{"compound": "ordered In0.5Ga0.5Te", "space_group": "P63mc", "system": "two-dimensional crystal, 3-layer stack", "method": "HSE06@PBE", "remark": "doubtful", "electron affinity (EA) [eV]": 3.89}
{"compound": "(100)-oriented IrCuAl4 surface", "space_group": "I422", "system": "12.2 Å thick film", "method": "DFT (PBE)", "work function Φ [eV]": 4.25}
{"compound": "cadmium gallium selenide", "space_group": "P-42m", "method": "DFT (PBEsol)", "remark": "doubtful", "static ε_r": 11.3, "measured": "CdGa2Se4 (I-4): static permittivity 9.7 (in the basal plane)"}
{"compound": "TaMoCo4", "space_group": "F-43m", "system": "Co(Mo)^0 defect, 24-atom host supercell", "method": "DFT (PBEsol)", "remark": "doubtful", "net spin magnetisation per cell [Bohr magnetons]": 10.21}